Simulation summary

tetragonal La5Tl3 (space group I4/mcm, tetragonal) by DFT (r2SCAN) -> formation energy -0.48 eV/atom
trigonal Li13MgScZr6N14 (space group P3, trigonal) by DFT (r2SCAN) -> formation energy -1.30 eV/atom
CuCd2ZnS4 (space group I-42m) by r2SCANh -> formation energy -0.67 eV/atom
LiGe3P3 (space group P4/m) by r2SCAN+rVV10 -> formation energy -0.15 eV/atom
triclinic Ba5PtAuAl18 (space group P-1, triclinic) by DFT (r2SCAN) -> formation energy -0.41 eV/atom
Hf3Sn7O20 (space group Cmmm) by DFT (r2SCAN) -> formation energy -2.42 eV/atom
trigonal ordered Na1.5Li1.5Sb (space group P-3m1, trigonal) by r2SCAN+rVV10 -> formation energy -0.65 eV/atom
orthorhombic HfGeSe3 (space group Pnma, orthorhombic) by r2SCAN+rVV10 -> formation energy -1.01 eV/atom
tetragonal NaY2ScAl2Hf2O12 (space group I-42d, tetragonal) by DFT (r2SCAN) -> formation energy -3.54 eV/atom
NbCu4Si2 (space group P42/mnm) by DFT (r2SCAN) -> formation energy -0.22 eV/atom
scheelite-type yttrium orthovanadate by DFT (r2SCAN) -> formation energy -3.28 eV/atom
CaHf4N6 (space group P2/m) by DFT (r2SCAN) -> formation energy -1.83 eV/atom
tetragonal ScZr2As (space group P4_2/n, tetragonal) by DFT (r2SCAN) -> formation energy -0.85 eV/atom
trigonal Pt2InSe3 (space group P-3m1, trigonal) by DFT (r2SCAN) -> formation energy -0.52 eV/atom
RbIn3Mo12Te5S7 (space group Pm) by r2SCAN+rVV10 -> formation energy -0.54 eV/atom
monoclinic Ti2GeO6 (space group Cc, monoclinic) by DFT (r2SCAN) -> formation energy -2.74 eV/atom